Simulation summary

a-HfO₂ slab with 6.7 surface OH per nm², reaction Hf(NMe2)4 → HfC8H24N4(H)* (in which the surface's O-H bond parts, with what it took from the surface in brackets; Hf(NMe2)4 = tetrakis(dimethylamido)hafnium) at a full inhibitor layer of CF3C2H4SH (bound by CF3C2H4SH + OH* → C3H4SF3* + H2O; 3.3 per nm²), 1.19 nm² cell
functional: rev-vdW-DF2//r²SCAN+rVV10
remark: not checked against measurements; one patch of a glass that a learned potential made
ΔEr for forming the adsorbed products from the non-interacting reactants: -1.21 eV